* Sc₂ZnC (scandium zinc carbide) (#129), spin-orbit: if heavy: phonons alone in r2SCAN, at 300 K phonon-limited resistivity at 300 K in r2SCAN, with any correction for spin-orbit coupling 38.57 μΩ cm, mean free path of electrons at 300 K in r2SCAN, with any correction for spin-orbit coupling 8.9 nm
* Sn₃P₄ (tin phosphide) (#215): r²SCAN net magnetic moment 0.0 μB/atom
* AlSnNbO₆ (aluminum tin niobium oxide) (#102): r²SCAN calculated band gap 2.2 eV
* Hf₃Zr₂C₂ (hafnium zirconium carbide) (#156): PBEsol lowest plasma frequency of any direction 0.99 eV, highest plasma frequency of any direction 3.21 eV, plasma frequency along a 3.21 eV, plasma frequency along b 3.21 eV, plasma frequency along c 0.99 eV, root-mean-square Fermi velocity 3.20 10⁵ m/s
* FeAsP (#31): HSE06 calculated band gap 1.4 eV
* Cu₃Ta₇O₁₉ (copper tantalum oxide) (#2), (010)-oriented surface: r2SCAN+U surface energy 1.2 J/m2
* Cr4SiB4 (Immm): r²SCAN largest atomic moment 0.69 μB, magnetisation 0.00 T, size of the spin polarisation at Fermi level 0.00 %, lead of parallel spins over the best other order -9 meV per magnetic atom
* Rb₃Cu₅Se₅ (rubidium copper selenide) (#44): r2SCAN+rVV10 net magnetic moment 0.0 μB/atom